{"compound": "orthorhombic Zr(SO4)2", "space_group": "Pnma", "system": "non-spin-polarized", "method": "r²SCAN", "mass density [g/cc]": 3.63, "cohesive energy of the solid [eV atom⁻¹]": 5.16, "experiment": "Zr(SO4)2 (α, Pnma): density 3.71 g/cm³ (single crystal, direct density measurement)"}
{"compound": "cubic Ca3PCl3", "method": "r2SCAN+rVV10", "mass density [g/cc]": 2.37, "E_compound − E_competing phases [meV/atom]": -34, "cohesive energy of the solid [eV atom⁻¹]": 4.38}
{"compound": "monoclinic PtSe2", "space_group": "P21/c", "method": "r2SCAN+D4", "mass density [g/cc]": 8.60, "E_compound − E_competing phases [meV/atom]": 109, "experiment": "PtSe2 (P-3m1): density 9.53 g/cm³"}
{"compound": "rhombohedral BiAuO2", "space_group": "R-3m", "method": "r2SCAN+rVV10", "mass density [g/cc]": 10.00, "E_compound − E_competing phases [meV/atom]": 173, "cohesive energy of the solid [eV atom⁻¹]": 3.76}
{"compound": "hexagonal LuCuSn", "space_group": "P63mc", "method": "r²SCAN", "mass density [g/cc]": 9.69, "E_compound − E_competing phases [meV/atom]": 14, "cohesive energy of the solid [eV atom⁻¹]": 4.43, "total DOS at the Fermi energy [per eV per atom]": 0.12}
{"compound": "tetragonal CsTa2O5F", "space_group": "I-4m2", "method": "r2SCAN+rVV10", "mass density [g/cc]": 6.82, "cohesive energy of the solid [eV atom⁻¹]": 6.79}
{"compound": "monoclinic SbOCl", "space_group": "C2/m", "method": "r2SCAN+rVV10", "mass density [g/cc]": 4.45, "E_compound − E_competing phases [meV/atom]": 8, "cohesive energy of the solid [eV atom⁻¹]": 3.65, "experiment": "SbOCl (P21/c): density 4.36 g/cm³ (single crystal, X-ray density from cell, X-ray diffraction)"}
{"compound": "rhombohedral TaHS", "space_group": "R-3m", "method": "r²SCAN", "mass density [g/cc]": 8.61, "E_compound − E_competing phases [meV/atom]": 69, "cohesive energy of the solid [eV atom⁻¹]": 5.09, "total DOS at the Fermi energy [per eV per atom]": 0.46}